Q: What does DFT (r2SCAN) give for Ti6SnBi (Pm-3)?
A: The sizes of spin moments (with spin-orbit coupling, Ti) is 0.71 μB and the net spin moment (with spin-orbit coupling) is 6.10 μB per formula unit.

Q: What does r2SCAN+rVV10 give for Cl6 H2 Sb1 (C2/c)?
A: The sizes of spin moments (with spin-orbit coupling, Sb) is 0.17 μB.

Q: What does r2SCAN+rVV10 give for Rb2CdU2Te6 (C2/m)?
A: The sizes of spin moments (with spin-orbit coupling, U) is 2.08 μB.

Task: estimate the DFT (r2SCAN) result for F4 Li1 Np1 (C2/c).
Answer: sizes of spin moments (with spin-orbit coupling, Np) 3.37 μB

Q: What does r2SCAN+U give for Li2UF6 (P-31m)?
A: The sizes of spin moments (with spin-orbit coupling, U) is 1.59 μB and the net spin moment (with spin-orbit coupling) is 1.91 μB per formula unit.

Q: What does r2SCAN+U give for Cu3 F12 Pu1 Rb2 (P1̄)?
A: The sizes of spin moments (with spin-orbit coupling, Cu) is 0.75 μB, the sizes of spin moments (with spin-orbit coupling, Pu) is 3.36 μB and the net spin moment (with spin-orbit coupling) is 2.86 μB per formula unit.

Task: estimate the DFT (r2SCAN) result for Hf5 Ti1 Zn4 (P4/mmm).
Answer: sizes of spin moments (with spin-orbit coupling, Ti) 1.22 μB

Q: What does r2SCAN+U give for Ba1 Cr1 O6 U1 (C2)?
A: The sizes of spin moments (with spin-orbit coupling, Cr) is 1.65 μB and the net spin moment (with spin-orbit coupling) is 2.00 μB per formula unit.